Computed values

We ran r2SCAN+SOC on a slab model of the (100) surface of PdPb<sub>2</sub> (~14 Å thick, outermost Pb replaced by Ge) (remark: doubtful) and found that its density of states within about 0.2 eV of the Fermi energy is 0.598 states/eV per atom. When the (1 1 0) facet of LiTlSe<sub>2</sub> (I-42d, no. 122) (4.2-Å-thick slab) is calculated with DFT-PBEsol, the computed minimum direct band gap is 1.554 eV. We ran BEEF-vdW on Al substituting for Zn in Pd7ZnSb2As2 (C2/m) (1 in 4) (remark: doubtful: it includes the strain energy of another functional's geometry) and found that its substitution energy E<sub>sub</sub> is -1.20 eV. We ran r2SCAN+SOC on F<sub>C</sub> in Ti<sub>3</sub>TaC (C2/m, no. 12) (1-in-6 replacement) (remark: doubtful: it includes the strain energy of another functional's geometry) and found that its substitution energy E<sub>sub</sub> is -1.87 eV. When the (0 1 0) facet of ordered Cd<sub>0.2</sub>Hg<sub>0.4</sub>Zn<sub>0.4</sub>Se (Imm2, no. 44) (8.3-Å-thick slab) is calculated with DFT-HSE06, the electron affinity is 4.26 eV. When the (1 0 0) facet of Ni<sub>3</sub>Sn (I4/mmm, no. 139) (5.6-Å-thick slab) is calculated with DFT-HSE06 (remark: doubtful: it includes the strain energy of another functional's geometry), the surface energy γ is 1.81 J/m². When Al2Ga3NP4 (C2) is calculated with DFT (LDA) (remark: doubtful: it includes the strain energy of another functional's geometry), the ΔH<sub>f</sub> is -0.54 eV atom⁻¹. When the (1 1 0) facet of NbW<sub>4</sub> (C2/m, no. 12) (4.2-Å-thick slab) is calculated with r2SCAN+SOC, the E<sub>vac</sub> − E<sub>F</sub> is 4.51 eV. When In<sub>Ti</sub> in corundum-type dititanium trioxide (1-in-16 replacement) is calculated with MS-PBEl, the density of states within about 0.4 eV of the Fermi energy is 0.442 states/eV per atom. We ran DFT-r2SCAN on neutral v<sub>S</sub> (next to 1 Sn and 2 Ta) in a sheet of TiSn<sub>2</sub>TaS<sub>8</sub> (36 atoms/cell) (remark: doubtful) and found that its E<sub>vac</sub> − E<sub>F</sub> is 5.49 eV. When Pb<sub>Al</sub> in LaYAgAl (P4mm, no. 99) (1-in-8 replacement) is calculated with HSE03, the density of states within about 0.4 eV of the Fermi energy is 0.587 states/eV per atom. We ran PET-MAD-S 1.6 (machine-learned potential) on ordered Ge<sub>2</sub>Sn<sub>1.5</sub>Si<sub>1.5</sub>C<sub>3</sub> (Cm, no. 8) and found that its V/N is 15.1 Å3/atom. When Bi<sub>Sb</sub> (4-fold site) in LaCuPdSb<sub>2</sub> (Cmme, no. 67) (1-in-12 replacement) is calculated with DFT-r2SCAN, the a is 6.578 Å, the unit-cell parameter b is 6.576 Å, the lattice parameter c is 10.44 Å, the avg. dopant–NN distance (4 neighbors) is 2.769 Å and the ΔV<sub>atom</sub>/V<sub>atom</sub> is 0.739 %. We ran MS1 on Cl<sub>O</sub> (site 4 of 6) in TaNbO<sub>5</sub> (P2/m, no. 10) (1-in-20 replacement) and found that its total spin moment per cell is 1 μB and its maximum site-projected spin moment is 0.375 μB. When the (1 1 1) facet of fluorite neptunia (12.3-Å-thick slab) is calculated with DFT-r2SCAN, the valence band maximum below the vacuum level is 4.47 eV. When the (0 1 0) facet of ordered La<sub>2</sub>Br<sub>2.5</sub>Cl<sub>0.5</sub> (C2/m, no. 12) (6.0-Å-thick slab) is calculated with DFT-r2SCAN, the E<sub>vac</sub> − E<sub>F</sub> is 2.73 eV. We ran DFT (LDA) on Ni<sub>5</sub>Pd<sub>3</sub>Cu<sub>4</sub>Sn<sub>4</sub> (Pmmm, no. 47) and found that its density of states within about 0.4 eV of the Fermi energy is 0.545 states/eV per atom. We ran vdW-DF2 on La<sub>Y</sub> in Y<sub>2</sub>PtCu<sub>4</sub>Ga<sub>3</sub> (P-4m2, no. 115) (1-in-8 replacement) and found that its density of states within about 0.4 eV of the Fermi energy is 0.537 states/eV per atom. We ran DFT (LDA) on the (100) surface of AuIn6Bi2 (P2/m) (13.4 Å film) and found that its density of states within about 0.2 eV of the Fermi energy is 0.451 states/eV per atom. When Ca<sub>Sr</sub> (site 2 of 2) in Sr<sub>2</sub>CuSi (R3m, no. 160) (1-in-26 replacement) is calculated with PBEsol+D3(BJ), the density of states within about 0.4 eV of the Fermi energy is 0.683 states/eV per atom. We ran r2SCAN+D3(BJ) on AuAlS2 (Ibam) and found that its conduction-band effective mass is 0.33 m_e. We ran r2SCAN+rVV10 on a neutral Pb vacancy (site 3 of 4) in Pb4Sn3S7 (Imm2) (28-atom cell, from the pure elements) and found that its ΔE<sub>f</sub> is 1.46 eV. When the (10-10) surface of Ag5Cu4 (P31m) (16.5 Å film) is calculated with DFT-r2SCAN, the average nearest-neighbour interatomic distance is 2.578 Å, the distance between the top and bottom atomic planes of the slab is 15.47 Å and the shortest interatomic distance is 2.403 Å. We ran r2SCAN+D3(BJ) on a freestanding sheet of CaSb<sub>2</sub>F<sub>12</sub> (C2, no. 5) (layer count 1) and found that its ΔH<sub>f</sub> is -2.84 eV atom⁻¹.